Computed values

DFT-r2SCAN predicts that hafnium tin carbide (Hf₂SnC) (R3m) has a N(EF) with SOC of 0.33 per eV per atom.
DFT-r2SCAN predicts that Fe₄HfY (F4̄3m) has a N(EF) with SOC of 0.30 per eV per atom and an atomization energy per atom with SOC of 4.84 eV per atom.
DFT-r2SCAN predicts that Ca₂Ge₃Ir₂Zn (Cm) has a N(EF) with SOC of 0.41 per eV per atom.
DFT-r2SCAN gives Mg₂Pt₂SiZn (Ibam) a N(EF) with SOC of 0.35 per eV per atom and an atomization energy per atom with SOC of 3.95 eV per atom.
DFT-r2SCAN predicts that AsGe₃Sc₈Te₄ (R3̄m) has a N(EF) with SOC of 0.21 per eV per atom.
DFT-r2SCAN gives AuLa₄Ru₂ (Cc) a N(EF) with SOC of 0.61 per eV per atom.
DFT-r2SCAN gives Ti2AuN (Cmcm) a N(EF) with SOC of 0.36 per eV per atom.
DFT-r2SCAN predicts that Ho3Ir3Ga8 (Immm) has a N(EF) with SOC of 0.43 per eV per atom.
r2SCAN+rVV10 predicts that HfSbTe₄ (C2/m) has a N(EF) with SOC of 0.46 per eV per atom.
DFT-r2SCAN gives Ga₃InLa₂Pt₄ (P4̄m2) a N(EF) with SOC of 0.65 per eV per atom.
DFT-r2SCAN gives Rh2PdPt (P4mm) a N(EF) with SOC of 1.48 per eV per atom.
DFT-r2SCAN predicts that Hf₂InRh₃ (P4/mmm) has a N(EF) with SOC of 0.54 per eV per atom.